First-principles data

[r2SCAN meta-GGA] tetragonal Ca2Pt4AlSi3 (P-4m2, #115): plasma frequency = 4.55 eV, rms Fermi velocity = 5.29 ×10⁵ m/s, resistivity times mean free path = 13.0 ×10⁻¹⁶ Ω m², lowest plasma frequency = 2.67 eV, highest plasma frequency = 5.24 eV, resistivity times mean free path along best axis = 9.72 ×10⁻¹⁶ Ω m²
[r2SCAN meta-GGA] ErPt2 (Fd-3m): field gradient Vzz (Er) = 0.00 ×10²¹ V/m²